* β-Ga2O3, C–Sn defect pair (CO–SnGa), defect charge -1, O site with CN = 4 and Ga site with CN = 6, C1 point symmetry: r²SCAN ⟨d(C–Ga)⟩ over 2 Ga neighbors of the defect C 1.902 Å, net μ_spin 0 Bohr magnetons